Calculated properties

* gas-phase oxidative addition TaHCp2 + PH3 → TaH2(PH2)Cp2: ωB97X-D3(BJ) P···H distance for the cleaved bond in the product 2.40 angstrom, product Mayer bond order for the broken phosphorus–hydrogen bond 0.04, newly formed Ta–P bond distance in the product 2.56 angstrom, Mayer bond order (MBO) of the newly formed Ta–P bond in the product 1.05, newly formed Ta–H bond distance in the product 1.75 angstrom, Mayer bond order (MBO) of the newly formed Ta–H bond in the product 0.85
* wurtzite InN (P63mc), Si on In's site, charge +1, no free-carrier scattering, 1e20 defects/cm³: r2SCAN + T-matrix and Boltzmann transport (remark: this method missed its lab check on dopants that give free carriers; the defect's scattering is probably a little low) ⟨τ_ph-def⁻¹⟩ at 0.5 THz (IFC perturbation only) 0.013 ns⁻¹, ⟨τ_ph-def⁻¹⟩ at 1 THz (IFC perturbation only) 0.20 ns⁻¹, ⟨τ_ph-def⁻¹⟩ at 1.5 THz (IFC perturbation only) 1.1 ns⁻¹, ⟨τ_ph-def⁻¹⟩ at 2 THz (IFC perturbation only) 4.4 ns⁻¹, ⟨τ_ph-def⁻¹⟩ at 3 THz (IFC perturbation only) 35 ns⁻¹, ⟨τ_ph-def⁻¹⟩ at 4 THz (IFC perturbation only) 55 ns⁻¹
* (11-21)/[1-100] STGB of close-packed hexagonal Ti, T = 0 K, tension along the boundary normal with fixed in-plane cell, 36-site bicrystal 5.1 Å wide at its narrowest, 13 Å boundary separation, cutoff 520 eV, ε referenced to the clean bicrystal's length: r²SCAN (remark: a lower structure of the boundary may exist; the cell's two boundaries interact; not fully relaxed) radius of the largest cavity at a strain of 36%, from its centre to the nearest nucleus 3.4 angstrom, max. lateral slip, neighbouring atoms, 36% strain 1.5 angstrom
* vapor-phase H₂S addition to OsO₄ producing OsO₃(OH)(SH): r2SCAN-D4//ωB97X-D3(BJ) (remark: not checked against measurements) Δ_rH(298 K) 42.0 kJ mol⁻¹
* clean GaN(10-10) surface, surface N atom (bonded to 3 Ga, and to O of the adsorbate; 0.1 Å below the adsorbate-free surface's top heavy atom) beside reacted RuO4 (split into O3Ru (on Ga and N) and O (on Ga)), 1.01 nm⁻² coverage: r2SCAN ΔSCF on r2SCAN+rVV10 geometries (remark: its lab check passed, but had no case like this; other products may be lower; less sure, as electrons probably drifted into a level that the hole pulls down) N 1s binding energy (referenced to the vacuum level of the adsorbate-free surface, calibrated to one measured line) 403.58 eV, N 1s relative binding energy (substrate line set to zero) 1.80 eV, final-state contribution to the N 1s core-level shift relative to the substrate peak 0.06 eV
* N-on-O substitutional defect near the amorphous HfO₂/amorphous InGa₃Zn₂O₈ heterointerface, 1.5 Å from interface 1 in a-InGa₃Zn₂O₈, coordinated by 2 Ga and 1 Hf: HISS (remark: one site in one model; the glass itself may hold the carrier; includes a wider rearrangement of the stack; not converged with the cell's size; its depth differs with its charge; the same calculation in HSE06 missed its lab check) E_t − E_v (+5/+4), a-InGa₃Zn₂O₈ 2.92 eV
* uncharged 180° domain wall in an NbOI2-type monolayer of NbOClI (Cl above, I below), started between two pairs of chains, two walls per 4 cells: r2SCAN+rVV10 (remark: not checked against measurements; the wall may be at a saddle, and functionals differ widely) DW energy E_DW (negative if the striped state is preferred) 0.02 meV/Å, width of the domain wall from the steepest gradient between rows 4.2 angstrom, polar displacement ratio u_max/u_0 (peak between walls over uniform layer) 1
* wurtzite AlN (P63mc), Ca on Al's site next to Sc on Al's site, charge -1, atom: Ca with 4 N at 2.20 to 2.24 Å, part of the defect: HSE06 ΔSCF on r2SCAN geometries (remark: such values missed their lab check, which had only other elements) ΔE_B(Ca 2p) relative to Ca_Al (q = -1) 0.02 eV
* Ta (Im-3m), step kink (step edge ∥ [001]) on the (110) surface, 9-fold coordinated Ta site (neighbors within 3.41 Å) on vicinal (14 7 -1) with 7.0 Å wide terraces and a kink–kink distance of 11.5 Å, no reconstruction: GGA-PBEsol outward displacement from the bulk position normal to the vicinal surface -0.15 angstrom, average bond length change relative to bulk -2.1 %, centre of gravity of the occupied d states referenced to the Fermi energy -1.58 eV
* amorphous SiC:H with a hydrogen content of 42 at.% (simulation cell Si₄₀C₄₄H₆₀), reaction Si-H + CH3OH → Si-OCH3 + H2 of one molecule with one Si-H bond, at one 1.48 Å bond picked as typical, with the attacked Si bonded to 1 H and 3 C, and the leaving H to 1 Si, at the transition state: r2SCAN+rVV10 (remark: the glass is a bond-switching model) QTAIM charge of the attacked Si center 2.76 e, Bader charge of the leaving hydrogen -0.46 e, net Bader charge on the reacting molecule's O -1.30 e, q_Bader(transferred H) 0.38 e
* Al3Sc (Pm-3m), L12 structure, in shear on (110) along [001], other stresses relaxed: r²SCAN Cauchy shear stress at 21% shear strain 13.9 GPa
* Be-Ti co-doped h-BN-like GaN (12.5% Be, 12.5% Ti of cation sites), constrained to be planar, zero pressure, one Ga₃₆Be₆Ti₆N₄₈ SQS: r2SCAN+rVV10 mean net Bader charge of Ga 1.70 e, mean net Bader charge of Ti 2.06 e, mean net Bader charge of Be 1.74 e, mean net Bader charge of N -1.75 e
* amorphous In-Ga-Zn-O (In:Ga:Zn = 1:4:1), O atom (neighbours Ga at 1.84 Å (which has 4 O), Ga at 1.87 Å (4 O), Zn at 2.00 Å (4 O), In at 2.34 Å (5 O)), no defects, quench #5, broadening = 1 eV, energy calibrated to expt. ZnO peak: LAK with a full core hole on r2SCAN geometries (remark: such values missed their lab check; a learned potential made the glass) X-ray absorption onset E_onset at the O K edge (0.25 Mb criterion) 532.94 eV, O K-edge absorption centroid position in the 528–548 eV window 538.90 eV, O K-edge NEXAFS peak position (1st of 3) 534.1 eV, position of the 2nd of 3 oxygen K-edge absorption peaks 536.1 eV, oxygen K-edge NEXAFS peak position (3rd peak out of 3) 537.8 eV
* α-quartz SiO2 (P3221), Mg on Si's site next to interstitial Li, net spin 2 μB at charge +1 and 1 μB at charge 0: DD-r2SCAN (remark: the spin is unsure; such barriers missed their lab check, and real ones can be far lower) Marcus-theory energy barrier to hole capture, initial charge 0 0.30 eV
* Ni2Al3 (P-3m1), interstitial B, most stable site, B taken from α-rhombohedral B: RPBE on rescaled r2SCAN geometries (remark: not checked against measurements; the lowest interstitial has a host atom off its site, which may take a high barrier to reach; in the undisturbed crystal it would dissolve less, bind to vacancies more strongly and perhaps move faster) E_sol (no ZPE) 1.74 eV
* aqueous cleavage of the Si-Ge bond of Si(OH)-Ge at a corner of a ten-atom cage cut from silicon and capped with H, as on a (111) face, with Si elsewhere (a cluster model of SiGe) by HF2⁻, plus 3 explicit H2O, etchant conc. 1 M, proceeding associatively: ωB97M-V/SMD//B3LYP-D4 (remark: this method missed its lab check; no saddle was found, so a constrained structure stands in for it) E_el(TS2, Si–Ge cleavage) − E_el(separated reactants) -10.0 kJ mol⁻¹
* 4-layer stack of BN in Ab Ba Ab Ba stacking, site letters run upward through the stack, cations lowercase and anions uppercase: optB86b-vdW (remark: not checked against measurements; this method probably binds layers somewhat too strongly) interlayer adhesion energy per interface 25.18 meV/Å^2
* clean rutile SnO₂(110) surface, etch step *OH + *OH → *O + H2O(g) (H2O forming from OH and a neighbouring OH; once the site has reacted with 2 HF), supercell cross-section 1.29 nm²: transition-state theory on r2SCAN+rVV10 (remark: not checked against measurements; sensitive to the slab's thickness; the initial surface may have a lower form; the products lie above the transition state) log (base 10) of the elementary rate constant for barrier crossing, in 1/s, at a temperature of 25 °C -24.5, log (base 10) of the elementary rate constant for barrier crossing, in 1/s, at a temperature of 250 °C -8.1, log (base 10) of the elementary rate constant for barrier crossing, in 1/s, at a temperature of 600 °C 0.6
* hydroxylated wurtzite ZnO(0001), with 5.6 bridging OH per nm², O atom (in C2H5O; bonded to C, and to 3 Zn of the surface) of the adsorbed product of the step OH* + EtOH → OEt* + H2O, coverage 0.92 per nm²: r2SCAN ΔSCF on r2SCAN+rVV10 geometries (remark: the slab has an unscreened polarization field; the product may have lower forms) final-state contribution to the O 1s core-level shift relative to the substrate peak 0.65 eV
* H interstitial in an amorphous In-Al mixed oxide (In:Al = 2:1 by moles of metal): r²SCAN (remark: a learned potential made the glass; not checked against measurements; leaves out levels buried in the valence band; some of its traps are shallow in r2SCAN, and may ionise in a larger cell) std. dev. over sites of the occupied Kohn-Sham defect eigenvalue, charge -1, hydroxyl adjacent to two trapped electrons 0.33 eV
* thermal ALD growth of WSi₂ on the silicon-terminated (112) face of tetragonal WSi₂ by alternating exposures to W((CH₃)₃CN)2(N(CH₃)₂)2 (first) and SiH₂I₂ (second), doses: 10 Pa for 2 s then 100 Pa for 10 s, with 5 s purges: a mean-field microkinetic model on optB88-vdW//rev-vdW-DF2 (worse than guessing on published processes) (remark: this model missed its lab check; growth from the precursor alone may be false; the model has no sink for the precursor's carbon, so any that stays limits growth; saturation is unsure, as dense layers rebuild the surface; no growth of WSi2, with solid Si3N4 favoured; that may be false, as this functional puts deposition too far uphill; not yet steady) net growth per cycle (GPC) of Si at 300 °C 0.023 atoms/nm², net growth per cycle (GPC) of W at 300 °C 0.011 atoms/nm²
* α-Al₂O₃, substitutional carbon impurity at the oxygen site neighboring a substitutional zinc impurity at the aluminum site, charge 0, spin 1/2, about C1 symmetry, nucleus: Al with 5 O at 1.80 to 2.03 Å and 1 C at 2.00 Å, 2.0 Å from the atom with the most spin: r2SCAN on HSE06 geometries (remark: this charge is never the stable one) local spin population from Voronoi analysis 0.024 electrons
* C_Si substitutional defect near the nitrided SiO₂/4H-SiC(11-20) interface, 6.8 Å into the 4H-SiC from interface 1: HSE06 (remark: one site in one model; shallow levels aren't counted) most stable charge state from the VBM to the CBM of 4H-SiC 0.00 e
* the gas-phase protolysis TaI5 + HBr → TaBrI4 + HI: ωB97M-V//ωB97X-D3(BJ) Eckart transmission coefficient for the highest-energy transition state at 100 °C 1.2, Eckart transmission coefficient for the highest-energy transition state at 200 °C 1.1, Eckart transmission coefficient for the highest-energy transition state at 300 °C 1.1, Eckart transmission coefficient for the highest-energy transition state at 400 °C 1.1
* SiGe (F-43m) at a substitutional V doping level of 7.3×10²⁰ cm⁻³ (Si-site dopant fraction x = 3.12%), chemically ordered alloy, periodic neutral impurities, r2SCAN lattice of the undoped host, spin-orbit coupling neglected: LAK on r2SCAN geometries (remark: the same calculation in HSE06 missed its lab check) calculated E_g(doped) − E_g(undoped), taken between host-like band edges 0.083 eV
* amorphous Ga₂O₃ (a-Ga₂O₃), Ga atom (bonded to 4 O; 3.53 Å from the defect) at interstitial H (charge -1; as H on metal; nearest metals Ga at 1.5 Å, Ga at 2.5 Å, Ga at 2.8 Å, Ga at 3.2 Å and Ga at 3.4 Å): r²SCAN (remark: not checked against measurements; a learned potential made the glass; usually not the lowest form at this charge; without the cell's charged background, about 0.2 eV higher per unit of positive charge; with the core hole its sign may differ) ΔE_B(Ga 1s, initial state) with respect to the pristine-film Ga average -0.53 eV, initial-state gallium 1s core-electron binding energy minus that of the same atom without the defect -0.42 eV
* amorphous Ga-Zn-O with Ga:Zn = 1:2, O atom (neighbours Zn at 1.89 Å (which has 2 O), Zn at 1.92 Å (4 O), Zn at 1.95 Å (4 O); 2.8 Å from the defect) at an O vacancy (charge 0; the missing O was bonded to 4 Zn; nearest metals Zn at 1.4 Å, Zn at 1.4 Å, Zn at 1.7 Å, Zn at 3.1 Å and Zn at 3.4 Å): r2SCAN with a full core hole (remark: such values missed their lab check; a learned potential made the glass) O K-edge absorption onset shift relative to the same atom without the defect -0.48 eV, centre-of-gravity shift of the O K-edge absorption spectrum with respect to the same atom in the defect-free cell -0.22 eV
* nitrided SiO₂ layer on (001)-oriented Si, added P atom (bonded to 3 O at 1.63 to 1.64 Å; 5.9 Å into the amorphous SiO2 from the interface) at a Si dangling bond (backed by three O) with P in place of the Si (charge 0; 5.9 Å into the amorphous SiO2 from the interface) in a stack: HSE06 ΔSCF (remark: atoms' shifts narrowly missed their lab check; one small model of the interface) P 2p3/2 peak position in binding energy (zero at the Si VBM, one-point experimental calibration) 132.98 eV
* aqueous reaction of water with the SiO₂ model cluster Si(OH)₂F-OSi(OH)₃ that breaks the Si–O bond, competing associative path, not the lowest found, 2 extra explicit waters, pure water: DLPNO-CCSD(T)/CBS//B3LYP-D4 plus ωB97M-V/SMD solvation (remark: this method missed its lab check) Gibbs free energy barrier at 25 °C (largest rise from the reactants or any preceding minimum) 71.3 kJ mol⁻¹
* boron interstitial close to the amorphous Al₂O₃/amorphous InGaZn₄O₇ interface, 1.2 Å into the amorphous InGaZn4O7 from interface 1, bonded to 3 O at charge +3, bonded to 3 O at charge +1, Fermi level at the VBM of amorphous InGaZn4O7, against α-rhombohedral B: HSE06 (remark: one site in one model; includes a wider rearrangement of the stack; not converged with the cell's size; not checked against measurements) E_f (q = +1) -2.53 eV
* HfSiO₄/Si(001) interface, Hf atom (bonded to 5 O at 1.85 to 2.26 Å; 2.2 Å from the defect's centre; 2.0 Å into the amorphous HfSiO4 from the interface) at an O vacancy (charge +2; 2.8 Å into the amorphous HfSiO4 from the interface) in a stack: HSE06 (remark: one small model of the interface) q_Hf (IAO, ground state) 1.64 e
* amorphous In-Ga-Zn-O (In:Ga:Zn = 2:1:2), O atom (of a hydroxyl; neighbours Ga at 1.86 Å (which has 4 O), Zn at 2.00 Å (4 O); H at 0.975 Å; 0.97 Å from the defect) at interstitial H (charge +1; as a hydroxyl; nearest metals Ga at 2.4 Å, Zn at 2.4 Å, Ga at 2.9 Å, Zn at 3.0 Å and In at 3.3 Å), broadening of 1 eV, energy axis shifted so the ZnO peak matches experiment: LAK with a full core hole on r2SCAN geometries (remark: such values missed their lab check; a learned potential made the glass) X-ray absorption onset E_onset at the O K edge (0.25 Mb criterion) 533.90 eV, O K-edge absorption centroid position in the 528–548 eV window 539.49 eV, O K-edge NEXAFS peak position (1st of 3) 536.7 eV, position of the 2nd of 3 oxygen K-edge absorption peaks 543.0 eV, oxygen K-edge NEXAFS peak position (3rd peak out of 3) 545.9 eV